Calculated properties

Crystal; Symmetry; System; Theory; Remark; Result
Ba2AuAg3Sn4; P-4m2, No. 115; neutral silver monovacancy (V_{Ag}) (5-fold site), 30-atom cell; r²SCAN; -; electronic DOS in a window of about ±0.4 eV centered on the Fermi energy 0.476 states/eV per atom
PbAt2; P63mc, No. 186; -; mBEEF; -; hole conductivity effective mass (directional harmonic mean) 0.535 m0
MoRh2Co; Pmm2; -; PET-OMat-S (machine-learned potential); -; V/N 13.5 A^3/atom
GaAl3N2P2; Cm, No. 8; sulfur replacing nitrogen (S_{N}) (next to 3 Al and 1 Ga), 1 in 8; rSCAN; doubtful: it includes the strain energy of another functional's geometry; substitution energy E_sub 0.25 eV
Mn2Ge; I4/mmm, No. 139; (001) surface, 12.3 Å film; HSE06; doubtful; "electronic DOS in a window of about ±0.2 eV centered on the Fermi energy 0.380 states/eV per atom; spin polarization ratio near the Fermi energy -21.64 %"
strontium tellurite; P21/c, No. 14; -; HSE06; -; "calculated largest Eg near the Fermi energy 5.096 eV; calculated ε(lowest unoccupied) − ε(highest occupied) 5.096 eV"
BaAu2VSe4; I222, No. 23; (001) surface, 8.3 Å film; GGA-PBEsol; -; surface energy σ 0.25 J/m^2
Ni2GaSi; P4/mmm, No. 123; zinc replacing nickel (Zn_{Ni}), 1 in 16; MACE-MPA-0 (machine-learned potential); doubtful: it relaxed to a cell whose proportions differ from the given one's by over 8%; substitution energy E_sub 1.78 eV